DFT results

## α-Si3N4 (space group P31c), interstitial Ag, in the growth that favours it most, with chemical potentials relative to the elements of 0 eV for Ag
r2SCAN with HSE06 band edges results
remark: a lower state may be missing; an unsure finite-size correction; not checked against measurements
formation energy (charge -4, Fermi level at VBM): 26.72 eV
formation energy (charge -5, Fermi level at VBM): 32.97 eV

## the gas-phase dissociation WF2Cl2⁻ → WF2Cl⁻ + Cl
ωB97M-V//ωB97X-D3(BJ) results
remark: not checked against measurements
0 K dissociation energy: 5.00 eV

## gaseous Ir(EtCp)(C2H4)2, name: (ethylcyclopentadienyl)bis(ethylene)iridium
ωB97X-D3(BJ) results
charge on the Ir atom from Hirshfeld population analysis (HPA): 0.20 e
Hirshfeld charge of the ethylcyclopentadienyl group: 0.04 e
Hirshfeld charge on each ethylene ligand: -0.12 e

## the reaction BO* → B* + O* on Si-terminated PtSi(011) (axes b < a < c)
optB88-vdW//rev-vdW-DF2 results
remark: the same calculation in rev-vdW-DF2 missed its lab check
forward barrier E$_{a}$,fwd, referenced to the adsorbed reactant: 2.48 eV

## otherwise H-covered Si(001)-2×1, band of the Ge-H stretch of GeH bonded to three Si (one mode per cell) at the reacting site before the step I* + H* → HI(g) (at facing atoms of two dimer rows (Si-I and Ge-H)), 2.4 nm² cell
r2SCAN+rVV10 results
remark: not checked against measurements; this method's intensities are noisy on Si and Ge, and weak ones by twofold or more
out-of-plane IR intensity per cell: 20 km/mol

## bilayer of α-In2Se3-type In2S3 (fourfold side up) on α-In2Se3-type In2S3 (fourfold side down) sliding from AbBcA BcAaB to AbBcA CaBbC stacking, sites lettered from the bottom, anions in capitals
rev-vdW-DF2 results
remark: not checked against measurements
in-plane lattice constant held at the single-layer value: 3.891 angstrom

## the gas-phase reaction Si(NMe2)4 → Si(NMe2)3 + NMe2
a collision-limit estimate on ωB97M-V//PBE0-D3(BJ) results
remark: not checked against measurements
log10(k∞,max/s⁻¹) at 200 °C: -25.0
log10(k∞,max/s⁻¹) at 300 °C: -16.9
log10(k∞,max/s⁻¹) at 400 °C: -11.3

## HfO2 (space group P42/nmc), Si on O's site
r2SCAN meta-GGA results
remark: this charge state isn't settled
QTAIM charge of the Si atom with the defect in the +6 charge state: 3.32 e
QTAIM charge of the Si atom with the defect in the -2 charge state: -1.37 e

## native copper oxide modeled as Cu$_{2}$O(100) with 5.6 bridging OH nm⁻², reaction WCl5 → WCl4* + Cl* (with one of the surface's O pulled off it and onto the W, so that the unit has no bond to the surface), 1.43 nm² cell
r2SCAN+rVV10 results
remark: this method missed its lab check on barriers; a lower path may exist
E$_{TS}$ relative to the separated reactants: -1.88 eV

## amorphous SiO$_{2}$ surface model (OH coverage = 4.1 nm⁻²), band of the antisymmetric C-H stretch of CH3 bonded to N (the lower in wavenumber of 2 such; one mode per cell) at the reacting site after the step O-H* + SiMe2(NMe2)2 → O-SiMe(NMe2)2* + CH4, 1.5 nm² cell
r2SCAN+rVV10 results
remark: such values missed their lab check in r2SCAN+rVV10; one small patch, and a learned potential made the glass; the product may have lower forms
wave number (harmonic): 3046 cm^-1
anharmonic wavenumber ν̃_anh (Morse approximation): 2912 cm^-1
vibrational wavenumber in the harmonic approximation with hydrogen exchanged for deuterium: 2254 cm^-1

## clean (111) surface of copper, reaction [C6H5S]* + HfCp(NMe2)3 → NMe2* + [C6H5S]Hf(C5H5)(NMe2)2 (HfCp(NMe2)3 = (cyclopentadienyl)tris(dimethylamido)hafnium) at a full inhibitor layer of benzenethiol (bound by PhSH → C6H5S* + ½ H2; 5.4 per nm²), 1.48 nm² cell, gas at 10 Pa
transition-state theory on rev-vdW-DF2//r2SCAN+rVV10 results
remark: not checked against measurements; a surface atom is drawn up, over an unknown barrier; an inhibitor lifts off the surface, over an unknown barrier; from a constrained structure, not a true saddle; the product can fall back, so it assumes a further step that takes 1 s; with estimated vibrations
log10 of the net rate per site in s⁻¹ at 150 °C, ignoring competing reactions: -20.3
log10 of the net rate per site in s⁻¹ at 250 °C, ignoring competing reactions: -16.3
log10 of the net rate per site in s⁻¹ at 350 °C, ignoring competing reactions: -13.3

## bixbyite In$_{2}$O$_{3}$ (space group Ia$\bar{3}$, No. 206), indium-site calcium (Ca$_\text{In}$), charge +1, spin 1, on the In site with 6 O at a mean 2.18 Å, about Ci symmetry, nucleus: In with 5 O at 2.08 to 2.21 Å, 2.55 Å from the atom with the most spin, mean of 2 alike
HSE06 hybrid DFT results
remark: a lower, rearranged state exists; the isotropic part lacks core polarization
¹¹⁵In hyperfine A-tensor eigenvalue with the smallest absolute value: -106 MHz
principal ¹¹⁵In hyperfine coupling constant of intermediate magnitude: -107 MHz
largest-magnitude principal value of the ¹¹⁵In hyperfine tensor: -110 MHz

## 4H-SiC (space group P63mc), Al on Si's site next to interstitial H, 4H polytype, charge 0, Cs symmetry, atom: the defect's H, with 1 C and 1 Al as neighbours
r2SCAN meta-GGA results
Einstein frequency along the stiffest axis (all other atoms fixed): 2881 cm^-1
Einstein wavenumber along the intermediate principal axis (all other atoms fixed): 1249 cm^-1
single-atom vibrational frequency in the softest direction with all other atoms frozen: 634 cm^-1

## pre-reaction complex of the gas-phase reaction Si(CH$_{3}$)$_{3}$(OCH$_{3}$) + Si(O)(OSiH$_{3}$)$_{3}$ → Si(CH$_{2}$)(CH$_{3}$)$_{2}$(OCH$_{3}$) + Si(OH)(OSiH$_{3}$)$_{3}$, doublet; second reactant: a molecular model of a non-bridging oxygen, which is an Si-O radical; surface modeled: silica
PW6B95-D3(BJ)//ωB97X-D3(BJ) results
remark: not checked against measurements
enthalpy relative to the separated reactants at 298 K: -45.1 kJ mol⁻¹

## monoclinic (P21/c) HfO2 with La on 6.25% of the cation sites, compensating vacancies on 1.56% of the O sites and uncompensated vacancies on 3.12% of the O sites, stress-free, one quasi-random Hf30La2O61 cell
r2SCAN+rVV10 results
effective coordination number of La: 5.4
mean bond length around La: 2.419 angstrom
effective coordination number of Hf: 6.5
mean bond length around Hf: 2.124 angstrom
effective coordination number of O: 3.3
mean bond length around O: 2.129 angstrom

## freestanding (01$\bar{1}$2)-oriented α-Al$_{2}$O$_{3}$ (corundum structure, R$\bar{3}$c) film 8 cation layers thick, indexed on a 4.8 × 4.8 × 13.0 Å cell, with 2 H2O taken up on each face per 24 Å² cell
r2SCAN+rVV10 results
remark: the same calculation in HSE06 missed its lab check; sensitive to the arrangement of H; the k-mesh can miss a band edge
ionisation energy from the bulk band edge (mean of both faces): 6.78 eV

## thermal ALD of Ru on Ru(0001) from Ru(cymene)(chd), then N2O, doses: 10 Pa for 2 s then 100 Pa for 10 s, with 5 s purges, chd: 1,3-cyclohexadiene, cymene: p-cymene
a mean-field microkinetic model on r2SCAN+rVV10//rev-vdW-DF2 (worse than guessing on published processes) results
remark: this model missed its lab check; the model has no sink for the precursor's carbon, so any that stays limits growth; no growth of Ru, with solid C favoured; that may be false, as this functional puts deposition too far uphill
net growth per cycle (GPC) of Ru at 100 °C: 0.00 atoms/nm²
net growth per cycle (GPC) of Ru at 200 °C: 0.00 atoms/nm²

## polar orthorhombic (Pca21) ZrO2 with Ti on 6.25% of the cation sites, (111) film at -1% biaxial strain, one quasi-random Zr30Ti2O64 cell, uniform polarization reversal with the polar and spacer layers swapping roles
r2SCAN+rVV10 results
volume per cation site (TS): 33.51 Å3
computed band-gap energy (at the transition state): 3.49 eV

## m-ZrO$_{2}$, zirconium-site gallium (Ga$_\text{Zr}$), with the pure elements as reservoirs
HSE06 hybrid DFT results
remark: a hybrid suits this metal reservoir poorly; not checked against measurements
formation energy ΔE$_{f}$ with the Fermi level at the center of the bandgap: 6.46 eV
thermodynamically stable charge state at E$_{F}$ = E$_{VBM}$ + E$_{g}$/2: -1 e
formation energy (charge +1, Fermi level at VBM): 6.63 eV
formation energy (charge -1, Fermi level at VBM): 9.10 eV

## gas-phase ion-pair formation e⁻ + Zr(OMe)3(SMe) → Zr(OMe)2(SMe)⁺ + OCH3⁻ + e⁻
PBE0-D3(BJ)//ωB97X-D3(BJ) results
remark: not checked against measurements
thermodynamic threshold energy at 0 K: 9.34 eV

## α-quartz GeO$_{2}$, germanium-site magnesium (Mg$_\text{Ge}$), charge -2
r2SCAN meta-GGA results
Bader atomic charge at a single O site (distance to defect centre: 4.1 Å): -1.26 e

## cod adsorbed on Al/Ir-terminated IrAl(110), cod: 1,5-cyclooctadiene
detailed balance with unit sticking on rev-vdW-DF2 results
remark: this method missed its lab check on binding energies
desorption rate constant at 200 °C, log10(k/s⁻¹): -0.2
desorption rate constant at 300 °C, log10(k/s⁻¹): 3.1
desorption rate constant at 400 °C, log10(k/s⁻¹): 5.5

## MgO, magnesium-site copper (Cu$_\text{Mg}$)
DD-RSH-CAM results
remark: this method missed its lab check on levels
emission FWHM at 300 K for hole capture in charge state -1: 0.82 eV

## gas-phase reaction Mg(nPr)Cl → MgCl + nPr
ωB97M-V//PBE0-D3(BJ) results
remark: not checked against measurements
bond-breaking enthalpy at 298 K: 251.2 kJ mol⁻¹
reaction free energy at 298 K and 1 bar: 205 kJ mol⁻¹
reaction free energy at 500 K and 1 bar: 171 kJ mol⁻¹
reaction free energy at 700 K and 1 bar: 138 kJ mol⁻¹